DFT results

At the PBEsol level, monoclinic ordered Mg0.75Hg0.25O (C2/m) shows a mean electron mass of 0.25 electron masses.
According to r2SCAN+D4, monoclinic ordered RaSr0.5Ca0.5Br4 (C2/m) has a mean electron mass of 0.32 electron masses.
At the PBEsol level, hexagonal BCs3O3 (P6_3/m) shows a mean electron mass of 0.75 electron masses.
According to r2SCAN, orthorhombic Cd2O3Sr (Immm) has a mean electron mass of 0.23 electron masses.
According to PBEsol, orthorhombic AlGaSe4Sr (Ama2) has a mean electron mass of 0.40 electron masses.
According to r2SCAN, Na3Ba2CaP2As (Amm2) has a mean electron mass of 0.43 electron masses.
At the PBEsol level, Cs2Rb2AuBr3 (Cmmm) (remark: doubtful) shows a mean electron mass of 0.63 electron masses.
At the r2SCAN+SOC level, cubic ordered RbMg0.5Cd0.5F3 (Fm-3m) shows a mean electron mass of 0.54 electron masses.
At the PBEsol level, cubic HfPtSi (F-43m) shows a mean electron mass of 1.05 electron masses.
At the WC level, Ca2Cd2AsS2Cl (Imm2) shows a mean electron mass of 0.16 electron masses.
At the r2SCAN+D3(BJ) level, monoclinic BiSb3Se6 (Cm) shows a mean electron mass of 0.16 electron masses.
According to PBEsol, Zn5SeTe4 (I-4) has a mean electron mass of 0.08 electron masses.
According to r2SCAN, monoclinic ordered ZnGeP1.5Sb0.5 (C2) (remark: doubtful) has a mean electron mass of 0.13 electron masses.
According to PBEsol, tetragonal O4PbZr (I-4m2) has a mean electron mass of 0.53 electron masses.
According to AM05, orthorhombic ordered Cs0.6Li0.4Br (Imm2) has a mean electron mass of 0.34 electron masses.
At the r2SCAN level, SnHfSi2O8 (Cmmm) shows a mean electron mass of 0.41 electron masses.